Calculated properties

amorphous HfO2 with 6.7 OH per nm², reaction C2H5S* + H2O → EtSH + OH* at a full inhibitor layer of ethanethiol (bound by EtSH + OH* → C2H5S* + H2O; 3.3 per nm²), 1.19 nm² cell, gas at 10 Pa
functional: transition-state theory on rev-vdW-DF2//r2SCAN+rVV10
remark: r2SCAN+rVV10 missed its lab check on layers' densities and losses; one patch of a glass that a learned potential made; the reference surface relaxed to a lower form; the saddle may be that of another motion
Arrhenius activation energy of the reaction from the adsorbed state (250 °C): 0.55 eV
log10 of the rate constant of the reaction from the adsorbed state in s⁻¹ (250 °C): 6.2
log10 of the reverse rate constant in s⁻¹ (250 °C): 6.1
log10 of the reaction probability per collision (250 °C): -5.5